Crystal, Symmetry, Case, Functional, Remark, Result
Si(110) covered with hydrogen except at the reacting site, -, "band of the scissor of SiH2 bonded to Cl and Ge (one mode per cell) at the reacting site after the step SiH2Cl2(g) → SiH2Cl* + Cl* (at two bonded surface atoms (bare Si and bare Ge)), in-plane cell area of 1.3 nm²", r2SCAN+rVV10, not checked against measurements; the product may have lower forms, "infrared intensity (per cell, field normal to the surface) 5.4 km/mol"
Ga-Zn-O in the amorphous phase (Ga:Zn at. ratio 1:5), -, "O atom (of a hydroxyl; neighbours Zn at 2.01 Å (which has 4 O), Zn at 2.01 Å (4 O), Zn at 2.04 Å (4 O); H at 0.977 Å; 0.98 Å from the defect) at interstitial H (charge +1; as a hydroxyl; nearest metals Zn at 2.4 Å, Zn at 2.5 Å, Zn at 2.6 Å, Zn at 2.6 Å and Ga at 2.8 Å)", DFT-r2SCAN, such values missed their lab check; a learned potential made the glass, quadrupole coupling C_Q of ¹⁷O -5.58 MHz; field-gradient asymmetry η 0.23
α-cristobalite SiO2(101) surface with 4.9 single silanol groups per nm², -, "band of the rock of CH2 bonded to two C (mixed with the Si-O stretch of OH bonded to Ir and Si; bend of CH bonded to two C and Ir; the 2nd highest in wavenumber of 5 such; one mode per cell) at the reacting site after the step O-H* + Ir(EtCp)(cod) → O-Ir(cod)* + EtCpH (cod = 1,5-cyclooctadiene), in-plane cell area of 1.6 nm²", DFT-PBEsol, "not checked against measurements; another conformer than in r2SCAN+rVV10; the product may have lower forms; rough, from few k-points", "infrared intensity (per cell, summed over both in-plane directions) 1.6 km/mol"
hydroxylated w-ZnO(0001) with a bridging OH coverage of 5.6 nm⁻², -, "C atom (in C5H14NOSn; bonded to H, 2 C and Sn) of the adsorbed product of the step O-Sn(iPr)(NMe2)2* + H2O → O-Sn(iPr)(NMe2)(OH)* + HNMe2 (earlier: Sn(iPr)(NMe2)3 binds at O-H and loses NMe2 as HNMe2), surface concentration Γ = 0.92 nm⁻²", HSE06 ΔSCF on r2SCAN+rVV10 geometries, "its lab check passed, but had no case like this; the slab has an unscreened polarization field; the slab's own field lowers the top's lines by roughly 0.2 eV against the substrate's; the product may have lower forms", "core-level C 1s binding energy (from the vacuum level of the adsorbate-free surface, calibrated to one measured line) 287.77 eV"
monoclinic hafnium oxide, "P2_1/c, No. 14", "Ba–Cu defect pair (Ba_{Hf}–Cu_{i}), charge +1, spin 1, about C1 symmetry, nucleus: O with 1 Cu at 1.90 Å, 2 Hf at 2.02 to 2.14 Å and 1 Ba at 2.44 Å, 1.9 Å from the atom with the most spin", DFT-HSE06, -, principal ¹⁷O hyperfine value (smallest in size) -12.3 MHz; principal ¹⁷O hyperfine value (middle in size) -12.6 MHz; principal ¹⁷O hyperfine value (largest in size) -35.1 MHz; core-polarization part of the isotropic ¹⁷O hyperfine coupling 5.99 MHz
OsAl, "Pm-3m, No. 221", "vacancy-assisted Mn migration, substituting for Al, as a complex with a vacant Al site", RPBE on r2SCAN geometries, not checked against measurements; in the lowest pair an atom of Os has filled the Al vacancy and left its own site empty, solute-vacancy binding energy (positive if they attract) 0.01 eV
A-lanthanum oxide, -, "Si–Y defect pair (Si_{La}–Y_{La}), charge 0, spin 1/2, about Cs symmetry, nucleus: La with 7 O at 2.35 to 2.75 Å, 6.64 Å from the atom with the most spin, mean of 2 alike", DFT-HSE06, this charge is never the stable one; the isotropic part lacks core polarization, principal ¹³⁹La hyperfine value (smallest in size) 13.1 MHz; principal ¹³⁹La hyperfine value (middle in size) 13.5 MHz; principal ¹³⁹La hyperfine value (largest in size) 14.0 MHz
Mg3CdTe4, P-43m, "Sn on Mg's site, an ordered alloy", DFT-HSE06, -, emission width at 300 K (electron capture at charge +1) 0.33 eV
Cu3Au, Pm-3m, "(111) surface, L12 structure, 17.2 Å slab, relaxed in the 1×1 cell, cut between atomic planes 2.16 Å apart, with Cu and Au outermost on both sides, for the Au atom 2.23 Å below the outermost atom", DFT-r2SCAN, -, outward displacement from the bulk site -0.03 Å; lateral displacement from the bulk site 0.00 Å; Bader charge -0.55 e; shortest Au-Cu distance 2.623 Å
ordered AlSb0.5As0.5, "P-4m2, No. 115", "interstitial Ta, alloy with an ordered atomic arrangement", DFT-HSE06, a lower state may be missing; this method missed its lab check, highest stable charge 2 e; lowest stable charge 0.00 e
"bare tetragonal SrTiO3(001), SrO-ended", -, "ordered monolayer of the sulfonic acid C4H10O3S (R-SO3H → RSO3* + H*, R = butyl, H* on a surface anion), areal density 3.3 nm⁻², 1-molecule supercell", optB88-vdW on rev-vdW-DF2 geometries, this kind of calculation missed its lab check; such changes were mostly too negative, "change in work function on coating (the step in the vacuum level, with no band bending) 1.13 eV"
reaction Ni(iPr-dad)2* → Ni(CH3CH(CH3)NCHCHNC(CH3)CH3)(iPr-dad)* + H* on Al/Ni-terminated NiAl(110) precovered with 8.5 H per nm², -, "1.64 nm² cell, iPr-dad: 1,4-diisopropyl-1,4-diazabutadiene", harmonic transition-state theory on RPBE//rev-vdW-DF2, "any barrier to entering the layer is left out; may be too fast, as any rise to the separated fragments isn't counted", "log10 of the reaction probability per collision from the gas (300 °C, if the layer doesn't block it) -23.9"